First-principles data

DFT (PBEsol) run on Sc3GaC (Pm-3m), on the lattice of Sc3SnC finished: isotropic aggregate VP = 7.232 km/s, transverse acoustic velocity vT in polycrystalline form = 4.612 km/s, ΘD (elastic) = 576.1 K
SevenNet-0 (machine-learned potential) run on Li₂RbBiI₆ (Fm-3m) finished: isotropic aggregate VP = 2.943 km/s, transverse acoustic velocity vT in polycrystalline form = 1.303 km/s, ΘD (elastic) = 116.5 K
PET-OMat-S (machine-learned potential) run on Cu₃Ni (Pm-3m) finished: isotropic aggregate VP = 5.110 km/s, transverse acoustic velocity vT in polycrystalline form = 2.550 km/s, ΘD (elastic) = 377.6 K
DFT-LDA run on MnSnBi (Fmmm) finished: isotropic aggregate VP = 3.175 km/s, transverse acoustic velocity vT in polycrystalline form = 1.715 km/s, ΘD (elastic) = 206.6 K